DFT results

[r²SCAN] S3SrTa [Pnma, orthorhombic]: shear modulus = 40 GPa, Young's modulus = 100 GPa
[r2SCAN+rVV10] GeSe3Zn [C2221, orthorhombic]: shear modulus = 21 GPa, Young's modulus = 53 GPa
[r²SCAN] BaO6SnTe [P312, trigonal]: shear modulus = 41 GPa, Young's modulus = 108 GPa
[r2SCAN+rVV10] Be3Se4Zn [Pmn21, orthorhombic]: shear modulus = 48 GPa, Young's modulus = 118 GPa
[r²SCAN] KP2S6Sb [P1, triclinic]: shear modulus = 5 GPa, Young's modulus = 12 GPa
[r²SCAN] Ca2SbSe7Y6 [R-3m, rhombohedral]: shear modulus = 40 GPa, Young's modulus = 102 GPa
[r²SCAN] Sb2SrTe10 [C2221, orthorhombic]: shear modulus = 9 GPa, Young's modulus = 23 GPa
[r2SCAN+rVV10] B3Hf2 [Cmcm, orthorhombic]: shear modulus = 217 GPa, Young's modulus = 497 GPa
[GGA-PBEsol] Au2InPt2SnTh2 [P-3m1, trigonal]: shear modulus = 34 GPa, Young's modulus = 95 GPa
[r²SCAN] AgFSrTe [P4/nmm, tetragonal]: shear modulus = 23 GPa, Young's modulus = 60 GPa
[r²SCAN] HNi4Ti [P4/m, tetragonal]: shear modulus = 91 GPa, Young's modulus = 240 GPa
[r²SCAN] B12Ta3W2 [R-3m, rhombohedral]: shear modulus = 229 GPa, Young's modulus = 548 GPa
[r²SCAN] Ba2Ir3O9 [I23, cubic]: shear modulus = 46 GPa, Young's modulus = 118 GPa
[r2SCAN+rVV10] Mg6(NO3)(OH)7F4 [P21]: shear modulus = 22 GPa, Young's modulus = 56 GPa
[GGA-PBEsol] C3Nb2Sc2Sn [P63/mmc, hexagonal]: shear modulus = 115 GPa, Young's modulus = 281 GPa
[r²SCAN] B2 AlTb: shear modulus = 38 GPa, Young's modulus = 95 GPa
[r²SCAN] FO2V [Cc, monoclinic]: shear modulus = 29 GPa, Young's modulus = 67 GPa
[r2SCAN+rVV10] La2OTh [P4/nmm, tetragonal]: shear modulus = 40 GPa, Young's modulus = 97 GPa
[r²SCAN] Bi2La5O6 [I4/mmm, tetragonal]: shear modulus = 26 GPa, Young's modulus = 68 GPa
[r²SCAN] Ca3GeN3 [R-3, rhombohedral]: shear modulus = 56 GPa, Young's modulus = 137 GPa
[r²SCAN] Y4C3 [I-43d]: shear modulus = 28.6 GPa, Young's modulus = 76.7 GPa
[r²SCAN] Al2Ge2O7 [P2/m, monoclinic]: shear modulus = 120 GPa, Young's modulus = 302 GPa
[r²SCAN] B16Co3Er4 [Pmm2, orthorhombic]: shear modulus = 172 GPa, Young's modulus = 402 GPa
[r2SCAN+rVV10] RaGe2Te3Se2 [Fd-3m]: shear modulus = 14 GPa, Young's modulus = 37 GPa